DFT results

monoclinic Al4Cd2Se5S3 (#8) was studied in PBE+D3(BJ) (remark: doubtful), where its hole mass (harmonic mean over directions) equals 0.607 m_e. Within PBEsol, ZrSnO4 (Pmma) (remark: doubtful) is found to have a hole mass (harmonic mean over directions) of 1.247 m_e. Within PBEsol, tetragonal SrBaK5Sb3 (#119) (remark: doubtful) is found to have a hole mass (harmonic mean over directions) of 0.521 m_e. Within PBE+D3, Bi3SbSeS2Te3 (Cm) is found to have a hole mass (harmonic mean over directions) of 0.236 m_e and an energy of mixing from Bi3SbS3Te3 and Bi3SbSe3Te3 in the Cm structure of -3.695 meV/atom.